DFT results

formula; space group; case; method; lowest Γ-point phonon frequency excluding acoustic modes (imaginary reported as negative) [cm-1]
NbPbSrNaO6; F-43m; -; MACE-MPA-0 (machine-learned potential); -168.2
GeC; P3m1; under 5 GPa; PET-OMat-S (machine-learned potential); 100.1